formula, system, method, remark, mean bond length of Nd [Å], effective coordination number of Nd, mean bond length of Ti [Å], effective coordination number of Ti
anatase TiO2 supercell of 16 formula units with 2 Ti replaced by Nd and 1 O vacancy, "relaxed to zero stress, lowest-energy configuration sampled, SG P1", r²SCAN+rVV10, not checked against measurements, 2.315, 5.7, 1.927, 5.5